Calculated properties

r2SCAN+rVV10 run on unsupported (111) nanosheet comprising 5 cationic layers of m-HfO2 (P21/c), with 3 NH3 taken up on each face per 49 Å² cell (remark: not checked against measurements) finished: cation interlayer distance d_1,2, counted from the surface and averaged over the two sides of the slab = 2.810 Å, cation interlayer distance d_2,3, counted from the surface and averaged over the two sides of the slab = 2.816 Å
r2SCAN+rVV10 run on a free-standing (010) film of 6 cation layers cut from polar orthorhombic (Pca21) ZrO2, polar axis c, with 1 × (3 O replaced by 2 N) on each face per 27 Å² cell (remark: not checked against measurements) finished: cation interlayer distance d_1,2, counted from the surface and averaged over the two sides of the slab = 2.123 Å, cation interlayer distance d_2,3, counted from the surface and averaged over the two sides of the slab = 2.701 Å, cation interlayer distance d_3,4, counted from the surface and averaged over the two sides of the slab = 2.336 Å
r2SCAN+rVV10 run on free-standing (001) slab of polar orthorhombic (Pca21) Hf0.5Zr0.5O2 with 12 cation layers, polar axis c, Hf and Zr in alternate planes, with 2 H2O taken up on each face and 1 × (H⁺ taken off on the positive face and H⁺ added on the negative face) per 26 Å² cell (remark: not checked against measurements) finished: cation-plane spacing d(1–2), numbered inwards from the face at the positive end of the polarisation = 2.524 Å, cation-plane spacing d(2–3), numbered inwards from the face at the positive end of the polarisation = 2.518 Å, cation-plane spacing d(3–4), numbered inwards from the face at the positive end of the polarisation = 2.526 Å, cation-plane spacing d(4–5), numbered inwards from the face at the positive end of the polarisation = 2.527 Å, cation-plane spacing d(5–6), numbered inwards from the face at the positive end of the polarisation = 2.528 Å, cation-plane spacing d(6–7), numbered inwards from the face at the positive end of the polarisation = 2.528 Å